First-principles data

Co3Si [No. 59]
functional: LDA
density of states within about 0.2 eV of the Fermi energy: 1.180 states/eV per atom
spin polarization near the Fermi level: -36.15 %
maximum spin magnetic moment on a single atom: 0.955 Bohr magnetons

YPt2Pd3 [R-3m], (0001) surface, 21.1 Å film
functional: HSE06
density of states within about 0.2 eV of the Fermi energy: 0.405 states/eV per atom

Nb8Co [No. 139], (100) facet, 9.6 Å film
functional: HSE06
density of states within about 0.2 eV of the Fermi energy: 0.682 states/eV per atom
spin polarization near the Fermi level: 1.13 %
maximum spin magnetic moment on a single atom: 1.899 Bohr magnetons

tetragonal germanium monophosphide [No. 107], (110) facet, 12.5 Å film
functional: HSE06
density of states within about 0.2 eV of the Fermi energy: 0.342 states/eV per atom

W3Mo2Ge2Si8 [C2/m], (110) surface, 7.8 Å film
functional: r2SCAN+D3(BJ)+SOC
density of states within about 0.2 eV of the Fermi energy: 0.410 states/eV per atom

Hf3MnIr2 [P4/mmm], (110) surface, 6.9 Å film
functional: HSE03
density of states within about 0.2 eV of the Fermi energy: 0.398 states/eV per atom
spin polarization near the Fermi level: -2.34 %
maximum spin magnetic moment on a single atom: 4.319 Bohr magnetons

L12 Fe3Pt [Pm-3m], (311) surface, 6.6 Å film
functional: LDA
density of states within about 0.2 eV of the Fermi energy: 1.204 states/eV per atom
spin polarization near the Fermi level: -67.97 %
maximum spin magnetic moment on a single atom: 2.875 Bohr magnetons

InAl2NAs2 [No. 8]
functional: PBEsol
density of states within about 0.2 eV of the Fermi energy: 0.091 states/eV per atom

BaPt2Ga2, (100) film, about 9 Å thick, with In for the outermost Ga
functional: PBEsol
density of states within about 0.2 eV of the Fermi energy: 0.501 states/eV per atom

Hf3C2N [No. 164]
functional: r2SCAN
density of states within about 0.2 eV of the Fermi energy: 0.148 states/eV per atom

Ag2Sn [No. 139], (100) facet, 9.1 Å film
functional: r2SCAN
density of states within about 0.2 eV of the Fermi energy: 0.304 states/eV per atom

Sc3Zr [No. 187], (11-20) facet, 4.9 Å film
functional: LDA
density of states within about 0.2 eV of the Fermi energy: 1.698 states/eV per atom

MgPt2Zn2Ga2 [No. 166], (11-20) facet, 4.3 Å film
functional: HSE06
density of states within about 0.2 eV of the Fermi energy: 0.398 states/eV per atom

SnSeTe [C2/m], (100) surface, 17.5 Å film
functional: HSE06
density of states within about 0.2 eV of the Fermi energy: 0.224 states/eV per atom

Zr2Co2Al [No. 71]
functional: r2SCAN
density of states within about 0.2 eV of the Fermi energy: 0.857 states/eV per atom

Ti2Nb3N5 [No. 12], (001) facet, 19.4 Å film
functional: HSE06
density of states within about 0.2 eV of the Fermi energy: 0.294 states/eV per atom

B1 cerium monoantimonide, (001) facet, 6.3 Å film
functional: r2SCAN
density of states within about 0.2 eV of the Fermi energy: 1.072 states/eV per atom
spin polarization near the Fermi level: 95.51 %
maximum spin magnetic moment on a single atom: 0.977 Bohr magnetons

RuIr [No. 187]
functional: HSE06
density of states within about 0.2 eV of the Fermi energy: 0.699 states/eV per atom

Zr3NbPd2, (110) film, about 10 Å thick ({110} on the underlying cubic axes), with Cu for the outermost Pd
functional: HSE06
density of states within about 0.2 eV of the Fermi energy: 1.013 states/eV per atom

Au5Zn2 [No. 15], (001) facet, 11.0 Å film
functional: HSE06
density of states within about 0.2 eV of the Fermi energy: 0.242 states/eV per atom

ZrTi2WN2 [No. 38], (010) facet, 13.8 Å film
functional: r2SCAN
density of states within about 0.2 eV of the Fermi energy: 0.672 states/eV per atom

Sc2NiAs [No. 38], (010) facet, 5.5 Å film
functional: r2SCAN+rVV10
density of states within about 0.2 eV of the Fermi energy: 0.984 states/eV per atom

TiZnGa, (11-20) film, about 8 Å thick, with Al for the outermost Ga
functional: vdW-DF2
density of states within about 0.2 eV of the Fermi energy: 0.754 states/eV per atom

Y6GeTe3Se2 [No. 12], (010) facet, 12.4 Å film
functional: PBEsol
density of states within about 0.2 eV of the Fermi energy: 0.551 states/eV per atom